First-principles data

compound & symmetry & case & theory & remark & top optical phonon [cm-1] \\
\hline
Ti2VCu & P42/mmc & on the lattice of Ti2VAu & r²SCAN & without LO-TO splitting & 326 \\
LaYRu2Co2B4 & C222 & - & HSE & without LO-TO splitting & 763 \\
WMnNiAl & F-43m & - & HSE & without LO-TO splitting & 333 \\
CaMnSe2O8 & C2/m & on the lattice of CaMnS2O8 & HSE & without LO-TO splitting & 999 \\
ScZn5 & F-43m & - & HSE & without LO-TO splitting & 276 \\
Mn3Ge & I4/mmm & (100) in-plane biaxial strain of +1% & r²SCAN & not the ground state; without LO-TO splitting & 268 \\
Y2O2S & P-3m1 & lattice fixed to that of Bi2O2S & MACE-MPA-0 (machine-learned potential) & without LO-TO splitting & 391 \\
HgGa4P4S & R3m & - & r²SCAN & without LO-TO splitting & 387 \\
NbTi3N4 & Pmmm & - & GFN1-xTB (tight binding) & without LO-TO splitting & 486 \\
CsCl3 & R-3m & on the lattice of CsBr3 & r²SCAN & without LO-TO splitting & 255 \\
ordered In0.5Al0.5GaSe3 & Cm & - & MACE-MPA-0+D3(BJ) (machine-learned potential) & without LO-TO splitting & 274 \\
ordered Cd0.25Hg0.25Zn0.5S & R3m & - & GGA-PBEsol & without LO-TO splitting & 331 \\
OsPdAs & F-43m & - & r²SCAN & without LO-TO splitting & 239 \\
Ta6Nb & R-3 & - & GGA-PBEsol & without LO-TO splitting & 167 \\
Ca3N2 & P-3m1 & under biaxial strain of +2.4% in the (10-10) plane, other dimensions fixed & r²SCAN & without LO-TO splitting & 405 \\
YScCS & P-3m1 & - & PET-MAD-S 1.6 (machine-learned potential) & without LO-TO splitting & 580 \\
Sc2AsTe & P63/mmc & -1% biaxial strain in the (0001) plane & PET-OMat-S (machine-learned potential) & without LO-TO splitting & 249 \\
Ag2AlBSe4 & I-4 & - & r²SCAN & without LO-TO splitting & 537 \\
L10 AuCu & P4/mmm & uniaxially strained by -1.6% along [001] & r²SCAN & without LO-TO splitting & 193 \\
ScZr4Sn & Cmmm & - & r²SCAN & without LO-TO splitting & 213 \\
NbPd4 & I4/m & - & vdW-DF2 & without LO-TO splitting & 173 \\
In4Se3S & R3m & at 2 GPa & r2SCAN+D3(BJ) & without LO-TO splitting & 278 \\
Sr6SSe3Te2 & C2/m & - & PET-OMAD-S (machine-learned potential) & without LO-TO splitting & 186 \\
ZnInGaTe4 & I-4 & - & r2SCAN+D4 & without LO-TO splitting & 221 \\
Ca2IrGaN & P4/mmm & - & GGA-PBEsol & without LO-TO splitting & 828 \\
Sr2Au3Ge & R-3m & under biaxial strain of +1.5% in the (0001) plane, other dimensions fixed & HSE & without LO-TO splitting & 133 \\
RhCo7 & Fm-3m & lattice fixed to that of RhCu7 & GGA-PBEsol & without LO-TO splitting & 219 \\
Mg3Cd2HgS6 & P3m1 & - & GGA-PBEsol & without LO-TO splitting & 382 \\
SbRhF6 & R-3 & - & r²SCAN & without LO-TO splitting & 520 \\
Ag5H3F2 & C2/m & - & PET-MAD-S 1.6 (machine-learned potential) & without LO-TO splitting & 812 \\
Rb2CuAgZn2Se4 & C2/m & -0.8% uniaxial strain along [100] & GGA-PBEsol & without LO-TO splitting & 314 \\
Mg2C3 & C2/m & +3.6% uniaxial strain along [001], other dimensions held & HSE & without LO-TO splitting & 1712 \\